DFT results

Calculations on the reaction [C6H6N]* + GaCl3 → Cl* + [C6H6N]GaCl2 at a full inhibitor layer of aniline (bound by aniline + OH* → C6H6N* + H2O; 4.2 per nm²), less one molecule per cell, on amorphous HfO2 with 6.7 OH per nm² (1.19 nm² cell, gas at 10 Pa) with transition-state theory on rev-vdW-DF2//r2SCAN+rVV10 (remark: not checked against measurements; from a constrained structure, not a true saddle; in the adsorbed product the ligand only bridges to the surface; one patch of a glass that a learned potential made; with estimated vibrations) yield a log10 of the net rate per site in s⁻¹, ignoring competing reactions (150 °C) of 3.8, a log10 of the net rate per site in s⁻¹, ignoring competing reactions (250 °C) of 3.0 and a log10 of the net rate per site in s⁻¹, ignoring competing reactions (350 °C) of 2.5.